Computed values

1. ZnCoC4N4Se4 [I-4]: DFT (LDA) (remark: doubtful: it includes the strain energy of another functional's geometry) ΔHf 0.29 eV atom⁻¹
2. In₃Ga₂AsSb₄ [Imm2]: TM (remark: doubtful: it includes the strain energy of another functional's geometry) ΔHf -0.05 eV atom⁻¹